Formula; Space group; Theory; Result
hexagonal YbNi2H6; P6/mmm; r2SCAN meta-GGA; "bare intraband plasma frequency ħω_p 2.34 eV; position of the lowest plasmon resonance 1.75 eV; above-plasmon transparency window width 0.00 eV; total solar absorptance of an opaque surface 60 %; luminous transmittance of a 10 nm thick film 66 %; average imaginary part of the interband relative permittivity (800–2500 nm) 11"
tetragonal Sc2IrAu; P4/mmm; r2SCAN meta-GGA; "bare intraband plasma frequency ħω_p 6.04 eV; lowest bare plasma energy over all polarisations 4.98 eV; position of the lowest plasmon resonance 12.35 eV; LSPR quality factor −ε′/ε″ (λ = 633 nm) 0.41; total solar absorptance of an opaque surface 40 %; luminous transmittance of a 10 nm thick film 46 %"
Co2Ir3; R-3m; r2SCAN meta-GGA; "bare intraband plasma frequency ħω_p 6.51 eV; lowest bare plasma energy over all polarisations 3.69 eV; LSPR quality factor −ε′/ε″ (λ = 633 nm) 0.86; total solar absorptance of an opaque surface 23 %; luminous transmittance of a 10 nm thick film 13 %; bandwidth of hyperbolic dispersion 0.00 eV"
Ba2Ga3Si; Fmmm; r2SCAN meta-GGA; "bare intraband plasma frequency ħω_p 1.86 eV; lowest bare plasma energy over all polarisations 1.46 eV; position of the lowest plasmon resonance 10.91 eV; total solar absorptance of an opaque surface 58 %; luminous transmittance of a 10 nm thick film 34 %; bandwidth of hyperbolic dispersion 0.00 eV"
orthorhombic ScZr3Pt2; Pmc21; r2SCAN meta-GGA; "bare intraband plasma frequency ħω_p 2.65 eV; lowest bare plasma energy over all polarisations 2.06 eV; position of the lowest plasmon resonance 14.14 eV; total solar absorptance of an opaque surface 47 %; luminous transmittance of a 10 nm thick film 27 %; bandwidth of hyperbolic dispersion 0.00 eV"
LaPdSb3; Pbcm; r2SCAN+rVV10; "bare intraband plasma frequency ħω_p 3.25 eV; lowest bare plasma energy over all polarisations 0.83 eV; position of the lowest plasmon resonance 14.45 eV; LSPR quality factor −ε′/ε″ (λ = 633 nm) 0.07; total solar absorptance of an opaque surface 40 %; luminous transmittance of a 10 nm thick film 27 %"
monoclinic Ta3H2; C2/m; r2SCAN meta-GGA; "bare intraband plasma frequency ħω_p 5.14 eV; lowest bare plasma energy over all polarisations 4.87 eV; position of the lowest plasmon resonance 22.31 eV; total solar absorptance of an opaque surface 43 %; luminous transmittance of a 10 nm thick film 21 %; bandwidth of hyperbolic dispersion 0.00 eV"
tetragonal Nb2Pd9Ga; P4/mmm; r2SCAN meta-GGA; "bare intraband plasma frequency ħω_p 2.86 eV; lowest bare plasma energy over all polarisations 2.45 eV; position of the lowest plasmon resonance 20.99 eV; total solar absorptance of an opaque surface 39 %; luminous transmittance of a 10 nm thick film 11 %; bandwidth of hyperbolic dispersion 0.00 eV"
tetragonal Sc4MgCo3; P4/mmm; r2SCAN meta-GGA; "bare intraband plasma frequency ħω_p 3.68 eV; lowest bare plasma energy over all polarisations 3.19 eV; position of the lowest plasmon resonance 13.21 eV; total solar absorptance of an opaque surface 48 %; luminous transmittance of a 10 nm thick film 27 %; bandwidth of hyperbolic dispersion 0.00 eV"
tetragonal Mn4CoRu3; P4/mmm; r2SCAN meta-GGA; "bare intraband plasma frequency ħω_p 4.29 eV; lowest bare plasma energy over all polarisations 3.76 eV; position of the lowest plasmon resonance 9.77 eV; total solar absorptance of an opaque surface 38 %; luminous transmittance of a 10 nm thick film 17 %; bandwidth of hyperbolic dispersion 0.00 eV"
orthorhombic Ca6Ag5Ga; Cmmm; r2SCAN meta-GGA; "bare intraband plasma frequency ħω_p 4.51 eV; lowest bare plasma energy over all polarisations 4.04 eV; position of the lowest plasmon resonance 7.08 eV; LSPR quality factor −ε′/ε″ (λ = 633 nm) 1.3; total solar absorptance of an opaque surface 29 %; luminous transmittance of a 10 nm thick film 54 %"
hexagonal V5Si3B; P63/mcm; r2SCAN meta-GGA; "bare intraband plasma frequency ħω_p 2.94 eV; lowest bare plasma energy over all polarisations 2.74 eV; position of the lowest plasmon resonance 21.43 eV; LSPR quality factor −ε′/ε″ (λ = 633 nm) 0.00; total solar absorptance of an opaque surface 42 %; luminous transmittance of a 10 nm thick film 25 %"
tetragonal Pt3Ag; P4/mmm; r2SCAN meta-GGA; "bare intraband plasma frequency ħω_p 5.78 eV; lowest bare plasma energy over all polarisations 3.73 eV; LSPR quality factor −ε′/ε″ (λ = 633 nm) 0.82; total solar absorptance of an opaque surface 26 %; luminous transmittance of a 10 nm thick film 21 %; bandwidth of hyperbolic dispersion 0.00 eV"
cubic Sc6Ga2CN; Fm-3m; r2SCAN meta-GGA; "bare intraband plasma frequency ħω_p 2.37 eV; position of the lowest plasmon resonance 0.51 eV; interband transition threshold 0.81 eV; above-plasmon transparency window width 0.30 eV; total solar absorptance of an opaque surface 53 %; luminous transmittance of a 10 nm thick film 23 %"
cubic Sc2PdCu; Fm-3m; r2SCAN meta-GGA; "bare intraband plasma frequency ħω_p 5.83 eV; position of the lowest plasmon resonance 12.42 eV; LSPR quality factor −ε′/ε″ (λ = 633 nm) 0.81; total solar absorptance of an opaque surface 38 %; luminous transmittance of a 10 nm thick film 60 %; average imaginary part of the interband relative permittivity (800–2500 nm) 12"
monoclinic ScPtP; P21/m; r2SCAN meta-GGA; "bare intraband plasma frequency ħω_p 1.86 eV; lowest bare plasma energy over all polarisations 1.42 eV; position of the lowest plasmon resonance 19.35 eV; total solar absorptance of an opaque surface 53 %; luminous transmittance of a 10 nm thick film 21 %; bandwidth of hyperbolic dispersion 0.00 eV"
hexagonal LuIrSn; P-62m; r2SCAN meta-GGA; "bare intraband plasma frequency ħω_p 3.80 eV; lowest bare plasma energy over all polarisations 3.01 eV; position of the lowest plasmon resonance 16.22 eV; total solar absorptance of an opaque surface 51 %; luminous transmittance of a 10 nm thick film 34 %; bandwidth of hyperbolic dispersion 0.00 eV"
orthorhombic Ca2Pd5Si3; Ibam; r2SCAN meta-GGA; "bare intraband plasma frequency ħω_p 3.36 eV; lowest bare plasma energy over all polarisations 2.43 eV; position of the lowest plasmon resonance 12.37 eV; LSPR quality factor −ε′/ε″ (λ = 633 nm) 0.96; total solar absorptance of an opaque surface 34 %; luminous transmittance of a 10 nm thick film 40 %"
tetragonal ZrNbIr6; P4/mmm; r2SCAN meta-GGA; "bare intraband plasma frequency ħω_p 5.73 eV; position of the lowest plasmon resonance 13.55 eV; total solar absorptance of an opaque surface 40 %; luminous transmittance of a 10 nm thick film 12 %; bandwidth of hyperbolic dispersion 0.00 eV; average imaginary part of the interband relative permittivity (800–2500 nm) 32"
orthorhombic AuInSn; Pnma; r2SCAN meta-GGA; "bare intraband plasma frequency ħω_p 6.09 eV; lowest bare plasma energy over all polarisations 5.86 eV; position of the lowest plasmon resonance 12.65 eV; LSPR quality factor −ε′/ε″ (λ = 633 nm) 0.67; total solar absorptance of an opaque surface 26 %; luminous transmittance of a 10 nm thick film 15 %"
tetragonal Ti2Ni2Ga; P42/mnm; r2SCAN meta-GGA; "bare intraband plasma frequency ħω_p 3.07 eV; lowest bare plasma energy over all polarisations 2.21 eV; position of the lowest plasmon resonance 15.59 eV; LSPR quality factor −ε′/ε″ (λ = 633 nm) 0.09; total solar absorptance of an opaque surface 40 %; luminous transmittance of a 10 nm thick film 18 %"
orthorhombic Ca4Pt3Au; Pmm2; r2SCAN meta-GGA; "bare intraband plasma frequency ħω_p 3.75 eV; lowest bare plasma energy over all polarisations 2.70 eV; position of the lowest plasmon resonance 9.20 eV; total solar absorptance of an opaque surface 51 %; luminous transmittance of a 10 nm thick film 27 %; bandwidth of hyperbolic dispersion 0.04 eV"
tetragonal GdPaMn4Si4; P4/mmm; r2SCAN meta-GGA; "bare intraband plasma frequency ħω_p 2.19 eV; position of the lowest plasmon resonance 16.95 eV; total solar absorptance of an opaque surface 50 %; luminous transmittance of a 10 nm thick film 24 %; average imaginary part of the interband relative permittivity (800–2500 nm) 28"
monoclinic Au3Ga2Bi2; C2/m; r2SCAN meta-GGA; "bare intraband plasma frequency ħω_p 4.78 eV; lowest bare plasma energy over all polarisations 4.01 eV; position of the lowest plasmon resonance 12.02 eV; LSPR quality factor −ε′/ε″ (λ = 633 nm) 0.45; total solar absorptance of an opaque surface 33 %; luminous transmittance of a 10 nm thick film 20 %"
orthorhombic MgNi6In5; Immm; r2SCAN meta-GGA; "bare intraband plasma frequency ħω_p 6.06 eV; lowest bare plasma energy over all polarisations 5.72 eV; total solar absorptance of an opaque surface 41 %; luminous transmittance of a 10 nm thick film 39 %; average imaginary part of the interband relative permittivity (800–2500 nm) 7.6"
tetragonal CoRh2Ir; I4/mmm; r2SCAN meta-GGA; "bare intraband plasma frequency ħω_p 4.13 eV; lowest bare plasma energy over all polarisations 3.95 eV; LSPR quality factor −ε′/ε″ (λ = 633 nm) 0.69; total solar absorptance of an opaque surface 23 %; luminous transmittance of a 10 nm thick film 9 %; bandwidth of hyperbolic dispersion 0.00 eV"
tetragonal Rh5In4Sn; P4/mmm; r2SCAN meta-GGA; "bare intraband plasma frequency ħω_p 5.03 eV; lowest bare plasma energy over all polarisations 4.44 eV; position of the lowest plasmon resonance 11.73 eV; total solar absorptance of an opaque surface 44 %; luminous transmittance of a 10 nm thick film 31 %; bandwidth of hyperbolic dispersion 0.00 eV"
hexagonal Y2Pd6As3; P-62m; r2SCAN meta-GGA; "bare intraband plasma frequency ħω_p 2.95 eV; lowest bare plasma energy over all polarisations 2.80 eV; position of the lowest plasmon resonance 11.77 eV; LSPR quality factor −ε′/ε″ (λ = 633 nm) 0.00; total solar absorptance of an opaque surface 43 %; luminous transmittance of a 10 nm thick film 25 %"
tetragonal Y2Rh3PdGe4; P-4m2; r2SCAN meta-GGA; "bare intraband plasma frequency ħω_p 4.05 eV; lowest bare plasma energy over all polarisations 2.53 eV; position of the lowest plasmon resonance 17.06 eV; LSPR quality factor −ε′/ε″ (λ = 633 nm) 0.35; total solar absorptance of an opaque surface 40 %; luminous transmittance of a 10 nm thick film 38 %"
rhombohedral CaZn17Al; R3m; r2SCAN meta-GGA; "bare intraband plasma frequency ħω_p 5.05 eV; lowest bare plasma energy over all polarisations 4.99 eV; position of the lowest plasmon resonance 12.02 eV; LSPR quality factor −ε′/ε″ (λ = 633 nm) 0.77; total solar absorptance of an opaque surface 21 %; luminous transmittance of a 10 nm thick film 12 %"
HfZrBiAs; P63mc; r2SCAN meta-GGA; "bare intraband plasma frequency ħω_p 2.37 eV; lowest bare plasma energy over all polarisations 2.14 eV; position of the lowest plasmon resonance 17.54 eV; total solar absorptance of an opaque surface 48 %; luminous transmittance of a 10 nm thick film 27 %; bandwidth of hyperbolic dispersion 0.00 eV"
tetragonal MgPd4PtSb; P4/mmm; r2SCAN meta-GGA; "bare intraband plasma frequency ħω_p 4.72 eV; lowest bare plasma energy over all polarisations 4.27 eV; LSPR quality factor −ε′/ε″ (λ = 633 nm) 0.29; total solar absorptance of an opaque surface 37 %; luminous transmittance of a 10 nm thick film 21 %; bandwidth of hyperbolic dispersion 0.00 eV"